{"formula": "pristine (100) facet of Cu", "case": "ordered monolayer of the phosphonic acid C18H39O3P (R-PO(OH)2 → RPO3H* + ½ H2, R = octadecyl), 2-molecule cell, 4.51 molecules/nm²", "xc": "rev-vdW-DF2", "remark": "this kind of calculation missed its lab check; such changes were mostly too negative", "work function shift relative to the uncoated surface [eV]": -0.85}
{"formula": "AlN", "case": "V(Al)-Si(Al), C1-symmetric defect with net charge -1", "xc": "HSE06 at r2SCAN's lattice", "shortest Si–N bond length at the defect [Å]": 1.683}
{"formula": "gas-phase fragmentation of AsO2Cl⁺ to Cl⁺ and neutral AsO2", "xc": "ωB97M-V//ωB97X-D3(BJ)", "remark": "not checked against measurements", "energy of dissociation at 0 K [eV]": 4.05}
{"formula": "the reaction Mo(NH2)(CO)4* → Mo(NH2)(CO)3* + CO* on Mo/N-terminated β-Mo2N(001)", "xc": "rev-vdW-DF2", "remark": "this method missed its lab check", "activation energy (Ea) relative to the adsorbed reactant state [eV]": 0.17}